At the DFT-HSE06 level, Mo3PdSe8 (space group R-3) shows a density of states within about 0.4 eV of the Fermi level of 0.178 states/eV per atom, a spin polarisation near the Fermi level of -72.70 %, a largest spin moment on one atom of 1.780 μB and an energy of mixing from PdSe2 and MoSe2 in the Pa-3 structure of -0.838 meV/atom. According to SG4, TaNbAgF12 (space group P1) has a density of states within about 0.4 eV of the Fermi level of 0.214 states/eV per atom.